Computed values

clean Ru(0001) vs. amorphous HfO<sub>2</sub> with 6.7 OH/nm², initial uptake of HfCl4 with no inhibitor, under 10 Pa of precursor
functional: transition-state theory on optB88-vdW//r2SCAN+rVV10 (no better than guessing on published processes)
remark: r2SCAN+rVV10 missed its lab check on sticking probabilities; first steps on ideal surfaces, not a film's selectivity; one patch of a glass that a learned potential made; this approach missed its lab check on selectivity; uptake on HfO2 may be too high; uptake on Ru(0001) may be too high
log10 of the uptake rate on Ru(0001) over that on HfO2 (150 °C): 0.0
log10 of the uptake rate on Ru(0001) over that on HfO2 (250 °C): 0.0
log10 of the uptake rate on Ru(0001) over that on HfO2 (350 °C): 0.0